Calculated properties

compound, functional, remark, result
P63/mmc MoS2(0001) on Fm-3m PbTe(100), r2SCAN+rVV10, -, work of separation 0.355 J/m²; shortest distance across 3.55 Å; interface dipole 0.197 eV
P4/nmm BiOI (001)/Pm-3m KMgF3 (100), r2SCAN+rVV10, -, work of separation 0.268 J/m²; shortest distance across 3.22 Å; interface dipole -0.290 eV
"P63/mmc TaS2 (0001)/Fm-3m Cu (111), lattice match 2", r2SCAN+rVV10, -, work of separation 1.63 J/m²; shortest distance across 2.22 Å; contact potential 1.16 eV
Pmmn Cu3Ge(100) on Fm-3m HfN(100), r2SCAN+rVV10, -, work of separation 2.25 J/m²; shortest distance across 2.81 Å; contact potential 2.72 eV
"P6/mmm YSi2 (10-10)/Fm-3m Pt (100), lattice match 2", r2SCAN+rVV10, -, work of separation 5.92 J/m²; shortest distance across 2.35 Å; contact potential -1.31 eV
Cu (111) on a N-ended Ta2N (0001) (ε-Fe2N type) substrate, r2SCAN+rVV10, -, work of separation 1.98 J/m²; work of adhesion (at most twice the metal's surface energy) 1.98 J/m²; contact angle 86.2 degrees; spacing 1.56 Å
Fm-3m Ag (111)/F-43m InAs (111)A, r2SCAN+rVV10, this method failed a lab check: work of separation, work of separation 1.05 J/m²
R-3m Bi2Se3(0001) on P4mm BaTiO3(110), r2SCAN+rVV10, -, work of separation 0.299 J/m²; shortest distance across 2.73 Å; interface dipole 0.0363 eV
I41/a CaZnF4 (001)/Fm-3m MgS (100), r2SCAN+rVV10, -, work of separation 1.34 J/m²; shortest distance across 1.94 Å; interface dipole 1.11 eV
Cmce P (010)/Fm-3m PbS (100), r2SCAN+rVV10, -, work of separation 0.413 J/m²; shortest distance across 3.37 Å; interface dipole 0.151 eV
Pcca BiGaO3(001) on F-43m AlP(110), r2SCAN+rVV10, -, work of separation 1.53 J/m²; shortest distance across 1.78 Å; interface dipole -0.563 eV
P63/mmc BN(0001) on Pnma GeSe(100), r2SCAN+rVV10, -, work of separation 0.340 J/m²; shortest distance across 3.44 Å; interface dipole -0.272 eV
Im-3m W (100)/Pnma GeS (100), r2SCAN+rVV10, this method failed a lab check: work of separation, work of separation 2.95 J/m²
P63/mmc Ru (0001)/Pnma GdGaO3 (110), r2SCAN+rVV10, this method failed a lab check: work of separation, work of separation 1.54 J/m²
Fm-3m Rh(111) on I4/mcm Zr2Ni(110), r2SCAN+rVV10, -, work of separation 5.85 J/m²; shortest distance across 2.53 Å; contact potential 1.78 eV
"P63/m Nb3Se4 (10-10)/Fm-3m Cu (100), lattice match 4", r2SCAN+rVV10, -, work of separation 1.61 J/m²; shortest distance across 2.50 Å; contact potential -1.05 eV
P63mc GaN (11-20)/R-3m CdCN2 (01-12), r2SCAN+rVV10, -, work of separation 0.799 J/m²; shortest distance across 2.01 Å; interface dipole 0.650 eV
I4/mcm V5Si3(100) on I4/mcm CuAl2(101), r2SCAN+rVV10, -, work of separation 3.69 J/m²; shortest distance across 2.32 Å; contact potential -0.968 eV
F-43m InP (110)/I-42d CuAlSe2 (101), r2SCAN+rVV10, -, work of separation 0.867 J/m²; shortest distance across 2.17 Å; interface dipole -0.110 eV
Fm-3m YSb (100)/C2/c Bi2Se3O10 (110), r2SCAN+rVV10, this method failed a lab check: work of separation, work of separation 0.877 J/m²
P63/mmc V2AlC (0001)/P-31m Ta2N (0001), r2SCAN+rVV10, -, work of separation 5.67 J/m²; shortest distance across 2.54 Å; contact potential -0.0689 eV
P63/mmc BN (0001)/P63/mmc MoTe2 (0001), r2SCAN+rVV10, -, work of separation 0.341 J/m²; shortest distance across 3.62 Å; interface dipole -0.243 eV
R3m GeTe (11-20)/P-31m InSiTe3 (0001), r2SCAN+rVV10, -, work of separation 0.264 J/m²; shortest distance across 3.54 Å; interface dipole -0.00112 eV
Fm-3m Au (111)/P63/mmc GaSe (0001), r2SCAN+rVV10, this method failed a lab check: work of separation, work of separation 0.492 J/m²